Calculated properties

GGA-PBE run on Ti7Nb2 in P-6m2, +0.8% uniaxial deformation along [0001] finished: DOS within ~0.2 eV of EF = 1.306 states/eV per atom, total energy per atom referenced to zero strain = 0.381 meV/atom, tension-positive uniaxial stress = 1.571 GPa